compound, symmetry, theory, theoretical bandgap [eV]
Cu2HgI3Br, Cm, DFT-HSE06, 1.69